r2SCAN meta-GGA run on (10-10) hexagonal BiInO2 surface (P6_3/mmc, #194) finished: surface formation energy = 0.72 J/m2
r2SCAN meta-GGA run on tetragonal BaPdIn2Si (I4mm, #107) finished: bulk elastic modulus = 64 GPa
r2SCAN meta-GGA run on monoclinic V15MoC8 (Cm, #8) finished: G-modulus = 111 GPa, E-modulus = 288 GPa
r²SCANh run on triclinic SrMg8Cd7O16 (P-1, #2) finished: V/N = 11.3 Å3/atom
r²SCAN+D4 run on monoclinic Bi(TeO3)I (P2_1/c, #14) finished: G-modulus = 14 GPa, E-modulus = 37 GPa
r2SCAN meta-GGA run on (0001) hexagonal Rh2Sn3 surface (P6_3/mmc, #194) finished: electron work function = 4.18 eV
the study of doping limits (r²SCAN, against HSE06's band edges) run on Ba2CdTe3 (Pnma) finished: upper limit of the Fermi level under n-type doping, measured down from the CBM = 0.33 eV, p-type dopability limit above the valence band edge = -0.26 eV, minimum of the electron and hole doping limits = -0.26 eV
RPA, on RPBE's structures run on (110) tetragonal Ga2SiSe surface (I-42d, #122), sites: 1 finished: CO adsorption energy (RPA) = -0.15 eV
r2SCAN meta-GGA run on NaSrHfNbO6 (F-43m) finished: V/N = 13.2 Å3/atom
r²SCAN+rVV10 run on triclinic LiMn(CO3)2 (P-1, #2) finished: magnetization M = 0.00 μB per atom
r2SCAN meta-GGA run on tetragonal Fe3Ni (P4/mmm, #123) finished: average energy of a set of vacancies = 1.58 eV
r2SCAN meta-GGA run on FeRh6Al3 (P21/m), (100) surface finished: surface formation energy = 2.33 J/m2
r2SCAN meta-GGA run on tetragonal Nb4ReAl3 (I4/mcm, #140) finished: V/N = 16.5 Å3/atom
r²SCAN-L run on tetragonal SrAg2Au (I4/mmm, #139) finished: crystallographic density Dx = 9.14 g/cm3, density of states at the Fermi level = 0.37 per eV per atom
r2SCAN meta-GGA run on zeta-Fe2N-type V2C finished: bulk elastic modulus = 260 GPa
r2SCAN meta-GGA run on monoclinic Sc2Hf3N4 (C2/m, #12) finished: V/N = 12.8 Å3/atom